Simulation summary

Within r2SCAN meta-GGA, YPd2Pt in Cmcm is found to have a volume per atom of 17.4 Å3/atom.